At the MEAM (force field) level, trigonal Pt-Ni compound Pt₇Ni₂ (No. 162) (under 7.5 GPa pressure) shows a lowest optical phonon at the zone centre (negative if imaginary) of 79.32 cm⁻¹. At the PBEsol level, rhombohedral Ba-Pt-Zn-In compound BaPtZnIn (No. 160) shows a lowest optical phonon at the zone centre (negative if imaginary) of 62.02 cm⁻¹. At the PET-OMat-S+D3(BJ) (machine-learned potential) level, cubic niobium ruthenium arsenide NbRuAs (No. 216) shows a lowest optical phonon at the zone centre (negative if imaginary) of 201.3 cm⁻¹. According to PBEsol, hexagonal yttrium aluminum germanide Y₃Al₄Ge₂ (No. 189) has a lowest optical phonon at the zone centre (negative if imaginary) of 114.2 cm⁻¹, a resistivity from phonons at 300 K (in the basal plane) of 120.3 μΩ cm, a resistivity from phonons at 300 K (along c) of 53.60 μΩ cm, an electron-phonon coupling constant λ of 0.430 and an electrons' mean free path at 300 K of 4.048 nm.